compound & symmetry & theory & remark & result & measured \\
\hline
CsCl-type CsI & - & B3LYP & - & maximum Gamma-point phonon wavenumber with the LO-TO correction 75.8 1/cm; LO(Γ) frequency 75.8 1/cm & zone-centre LO phonon 85 cm⁻¹ (CsCl type, infrared reflectivity oscillator fit) \\
gurimite (Ba$_3$V$_2$O$_8$) & - & PBEsol, harmonic, on the crystal relaxed again in that & - & maximum Gamma-point phonon wavenumber with the LO-TO correction 922 1/cm & - \\
NaCl-type SnTe & - & HSEsol & - & maximum Gamma-point phonon wavenumber with the LO-TO correction 114 1/cm; LO(Γ) frequency 114 1/cm & zone-centre LO phonon 17.2 meV (rock salt, 4 K) \\
V$_2$AlC MAX phase & - & B3LYP & the same as without the splitting, since it is a metal in B3LYP & maximum Gamma-point phonon wavenumber with the LO-TO correction 674 1/cm & - \\
gadolinium ferrite & Pnma & PBEsol & - & maximum Gamma-point phonon wavenumber with the LO-TO correction 558 1/cm & - \\
KEuGeS$_4$ & P2$_1$ & AM05 & the same as without the splitting, since it is a metal in AM05 & maximum Gamma-point phonon wavenumber with the LO-TO correction 399 1/cm & - \\
orthorhombic K$_3$SbS$_4$ & - & PBE+D3 & - & maximum Gamma-point phonon wavenumber with the LO-TO correction 374 1/cm & - \\
rocksalt EuTe & - & vdW-DF-cx & the same as without the splitting, since it is a metal in vdW-DF-cx & maximum Gamma-point phonon wavenumber with the LO-TO correction 123 1/cm & EuTe (phase not stated): zone-centre LO phonon 145 cm⁻¹ (1.8 K, resonant Raman scattering) \\
spinel ZnCr$_2$S$_4$ & Fd-3m & PBE+U & - & maximum Gamma-point phonon wavenumber with the LO-TO correction 376 1/cm & - \\
B1 RbBr & - & r²SCAN+rVV10 & - & maximum Gamma-point phonon wavenumber with the LO-TO correction 130 1/cm; LO(Γ) frequency 130 1/cm & zone-centre LO phonon 127 cm⁻¹ (infrared reflectivity oscillator fit) \\
orthorhombic Ta$_3$N$_5$ & - & r²SCAN+D3 & - & maximum Gamma-point phonon wavenumber with the LO-TO correction 964 1/cm & - \\
wurtzite CdS & P63mc & LDA & - & maximum Gamma-point phonon wavenumber with the LO-TO correction 307 1/cm & zone-centre LO phonon 307 cm⁻¹ (wurtzite, E1, Raman spectroscopy) \\
scheelite-type CaMoO$_4$ & - & PBE0 & - & maximum Gamma-point phonon wavenumber with the LO-TO correction 944 1/cm & - \\
spinel Ag$_2$MoO$_4$ & - & r²SCAN0 & - & maximum Gamma-point phonon wavenumber with the LO-TO correction 937 1/cm & - \\
anatase (TiO$_2$) & - & r²SCAN & - & maximum Gamma-point phonon wavenumber with the LO-TO correction 858 1/cm & - \\
spinel ZnCo$_2$O$_4$ & - & PBEsol, harmonic, on the crystal relaxed again in that & - & maximum Gamma-point phonon wavenumber with the LO-TO correction 698 1/cm & - \\
EuPd2Si2 & I4/mmm & r²SCAN+D3 & the same as without the splitting, since it is a metal in r²SCAN+D3 & maximum Gamma-point phonon wavenumber with the LO-TO correction 374 1/cm & - \\
monoclinic GaTe & C2/m & r²SCAN0 & - & maximum Gamma-point phonon wavenumber with the LO-TO correction 293 1/cm & - \\
olivine LiNiPO$_4$ & - & RPBE & - & maximum Gamma-point phonon wavenumber with the LO-TO correction 1090 1/cm & - \\
wulfenite (PbMoO$_4$) & - & r²SCAN0 & - & maximum Gamma-point phonon wavenumber with the LO-TO correction 939 1/cm & - \\
NaCl-type SrSe & - & revPBE+D3 & - & maximum Gamma-point phonon wavenumber with the LO-TO correction 205 1/cm; LO(Γ) frequency 205 1/cm & zone-centre LO phonon 201 cm⁻¹ \\
FeSb$_2$O$_4$ & P4$_2$/mbc & vdW-DF3-opt2 & the same as without the splitting, since it is a metal in vdW-DF3-opt2 & maximum Gamma-point phonon wavenumber with the LO-TO correction 629 1/cm & - \\
perovskite KCoF$_3$ & Pm-3m & PBE & - & maximum Gamma-point phonon wavenumber with the LO-TO correction 460 1/cm & - \\
pyrochlore Y$_2$Ti$_2$O$_7$ & - & PBE & - & maximum Gamma-point phonon wavenumber with the LO-TO correction 750 1/cm & - \\
CuFeS2 & I-42d & optB86b-vdW & the same as without the splitting, since it is a metal in optB86b-vdW & maximum Gamma-point phonon wavenumber with the LO-TO correction 371 1/cm & - \\
rock-salt SrS & Fm-3m & HSEsol & - & maximum Gamma-point phonon wavenumber with the LO-TO correction 293 1/cm; LO(Γ) frequency 293 1/cm & zone-centre LO phonon 282 cm⁻¹ \\
cubic ZrO$_2$ & - & r²SCANh & - & maximum Gamma-point phonon wavenumber with the LO-TO correction 681 1/cm; LO(Γ) frequency 681 1/cm & zone-centre LO phonon 680 cm⁻¹ (fluorite) \\
KPb2Cl5 & P21/c & LDA & - & maximum Gamma-point phonon wavenumber with the LO-TO correction 232 1/cm & - \\
rocksalt NaCl & Fm-3m & r²SCAN+rVV10 & - & maximum Gamma-point phonon wavenumber with the LO-TO correction 269 1/cm; LO(Γ) frequency 269 1/cm & zone-centre LO phonon 264 cm⁻¹ (rock-salt, single crystal, from assignment of second-order Raman spectra) \\
zircon-type YbVO$_4$ & - & revPBE+D3 & the same as without the splitting, since it is a metal in revPBE+D3 & maximum Gamma-point phonon wavenumber with the LO-TO correction 882 1/cm & - \\
rutile MnF2 & P42/mnm & PBEsol+U, on the crystal relaxed again in that, with a U of 3.9 eV on Mn & - & maximum Gamma-point phonon wavenumber with the LO-TO correction 480 1/cm & - \\
LaVO4 & P21/c & r²SCANh & - & maximum Gamma-point phonon wavenumber with the LO-TO correction 963 1/cm & - \\